Simulation summary

Formula	Space group	System	Method	Remark	Result
SrZnGa2Sn	Imm2	(100) surface, 4.5 Å film	rMS-RPBEl	doubtful	density of states within about 0.2 eV of the Fermi level 0.526 states/eV per atom
BiNi2SbO8	Imm2	-	DFT-HSE06	-	largest spin moment on one atom 1.128 μB
Al4CuCo	P3m1	Ga_{Al} (next to 9 Al and 3 Cu), substituted fraction x = 1/16	DFT-HSE06	doubtful	substitution energy 0.10 eV
In8P6AsSb	Pm	v_{P}⁰ (site 2 of 6), cell size N_atoms = 32	DFT-PBEsol	-	calculated gap between filled and empty levels 0.000 eV
GeSiC	I41md	(110) surface, 7.1 Å film	DFT-r2SCAN	-	electron affinity 4.79 eV
GaIn8Ca2	P4/mmm	-	DFT-HSE06	-	density of states within about 0.4 eV of the Fermi level 0.400 states/eV per atom
Ta6CoSn2	P31m	-	DFT-HSE06	-	density of states within about 0.4 eV of the Fermi level 0.419 states/eV per atom
ordered Sn0.25Si0.75	P3m1	Ge_{Sn} (site 2 of 2), substituted fraction x = 1/8	BLYP	doubtful: it includes the strain energy of another functional's geometry	substitution energy -0.40 eV
ScAgSe2	P-3m1	-	WC	-	calculated widest gap near the Fermi level 0.573 eV; calculated gap between filled and empty levels 0.573 eV
Mg2La3Ag	P4/mmm	Au substituting for Ag, 1 in 4	DFT-r2SCAN	-	density of states within about 0.4 eV of the Fermi level 0.972 states/eV per atom
La4AsPSe2	C2	-	AM05	doubtful: it includes the strain energy of another functional's geometry	formation energy -1.85 eV per atom
Au5Ag4	I4/mmm	(100) surface, 4.3 Å film	DFT-PBEsol	-	work function 4.95 eV
(100)-oriented Pd2W surface	Immm	slab thickness = 4.1 Å	DFT (LDA)	-	work function 4.87 eV
AlGaZn2La	-	(100) film, ~10 Å thick ({100} of the parent tetragonal lattice)	DFT-HSE06	-	work function 3.90 eV
(111)-oriented L12 GaPu3 surface	-	slab thickness = 5.1 Å	PBEsol+SOC	not the ground state	density of states within about 0.2 eV of the Fermi level 4.038 states/eV per atom; largest spin moment on one atom 4.926 μB; largest orbital moment on one atom, in size 1.833 μB
CaF2	Fm-3m	(311) surface, 16.3 Å film	vdW-DF3-opt2	-	electron affinity 2.02 eV
HfTa2Nb2C5	C2/m	(001) surface, 10.0 Å film	DFT-r2SCAN	-	surface energy 2.64 J/m²
ScLaH2I4	C2/m	-	B3LYP	-	calculated band gap 3.68 eV
GaMnGe	P4/nmm	Sc_{Ge}, substituted fraction x = 1/8	r2SCAN+rVV10	-	density of states within about 0.4 eV of the Fermi level 0.486 states/eV per atom; spin polarisation near the Fermi level -21.85 %; net spin moment of the cell 25.17 μB; largest spin moment on one atom 3.427 μB
V7W2Mo2	C2/m	(100) surface, 5.4 Å film	DFT-HSE06	-	density of states within about 0.2 eV of the Fermi level 0.669 states/eV per atom
NiTaSi	Pnma	-	HISS	-	volume 13.1 Å³ per atom
Zr2HfSe2Te4	P1	Sb_{Te} (site 1 of 4), substituted fraction x = 1/16	DFT-r2SCAN	doubtful: it includes the strain energy of another functional's geometry	substitution energy 1.58 eV
MoNbS3Se	Cm	P_{Se} (next to 3 Mo), substituted fraction x = 1/6	rVV10	doubtful: two programs disagree under rVV10	net spin moment of the cell 1.094 μB
La4RhIn	C2/c	(001) surface, 11.2 Å film	r2SCAN+SOC	-	calculated band gap 0.00 eV
ordered Mg0.5Zn0.5Sc	P4/mmm	O_{i}⁰, cell size N_atoms = 32	DFT-HSE06	-	density of states within about 0.4 eV of the Fermi level 0.597 states/eV per atom
(11-20)-oriented SnAgNb4C2 surface	P-6m2	slab thickness = 6.3 Å	DFT-r2SCAN	-	density of states within about 0.2 eV of the Fermi level 0.609 states/eV per atom
Al4SrBaS8	C222	-	DFT-PBEsol	-	longitudinal speed of sound in a polycrystal 4.801 km/s; transverse speed of sound in a polycrystal 2.732 km/s; elastic Debye temperature 313.7 K
Cu6PdPt5	P2/m	-	vdW-DF2	doubtful: it includes the strain energy of another functional's geometry	formation energy 0.00 eV per atom
Co8Al	I4/mmm	-	DFT-PBEsol	-	net magnetic moment 1.27 μB per atom
Mg6Pd2Zn	P-3m1	(11-20) surface, 9.2 Å film	DFT-HSE06	-	calculated band gap 0.00 eV
Au8Sn2SiGeSb4	C2/m	-	DFT (LDA)	doubtful: it includes the strain energy of another functional's geometry	formation energy -0.04 eV per atom
(110)-oriented ZnNiY2 surface	P4/mmm	slab thickness = 4.8 Å	DFT-PBEsol	-	density of states within about 0.2 eV of the Fermi level 0.937 states/eV per atom